First-principles data

crystal & space group & case & theory & remark & result \\
\hline
Rb3Y2ScSe2S4 & P-3m1 & - & Meep, on r2SCAN with the gap of HSE06 & - & wire grid polarizer contrast ratio at 193 nm 30.0 dB; wire-grid transmission for the passed polarisation at 193 nm 31 % \\
Sn3TeS6 & C2 & - & Meep, on r2SCAN+rVV10 with the gap of HSE06 & - & wire grid polarizer contrast ratio at 193 nm 29.2 dB; wire-grid transmission for the passed polarisation at 193 nm 28 % \\
hexagonal La$_{7}$Mg$_{2}$N$_{8}$ & P6$_{3}$/mmc & - & Meep, on r2SCAN & - & wire grid polarizer contrast ratio at 193 nm 38.2 dB; wire-grid transmission for the passed polarisation at 193 nm 26 % \\
orthorhombic Cu$_{2}$TiO$_{4}$ & Imma & - & Meep, on r2SCAN+U with the gap of HSE06 & - & wire grid polarizer contrast ratio at 193 nm 23.9 dB; wire-grid transmission for the passed polarisation at 193 nm 33 % \\
orthorhombic MgZn$_{2}$N$_{2}$ & Ibca & - & Meep, on r2SCAN with the gap of HSE06 & - & wire grid polarizer contrast ratio at 193 nm 36.5 dB; wire-grid transmission for the passed polarisation at 193 nm 25 % \\
cubic NaNbSb$_{2}$O$_{6}$ & Pa$\bar{3}$ & gap: HSE06, wavelength: 193, period: 100, width: 30, height: 150 & Meep, on r2SCAN+U with the gap of HSE06 & - & wire grid polarizer contrast ratio at 193 nm 35.6 dB; wire-grid transmission for the passed polarisation at 193 nm 29 % \\
Cu3PS4 & Pmn21 & gap: HSE06, wavelength: 193, period: 100, width: 30, height: 150 & an index that was given by hand & with an index that was given by hand & wire grid polarizer contrast ratio at 193 nm 49.6 dB; wire-grid transmission for the passed polarisation at 193 nm 27 %; Re(ñ) of the film at 193 nm 2.25; 193 nm k value of the film 1.18 \\
cubic Ba$_{2}$ZrTiO$_{6}$ & Fm$\bar{3}$m & gap: HSE06, wavelength: 193, period: 100, width: 30, height: 150 & Meep, on r2SCAN with the gap of HSE06 & - & wire grid polarizer contrast ratio at 193 nm 10.4 dB; wire-grid transmission for the passed polarisation at 193 nm 53 % \\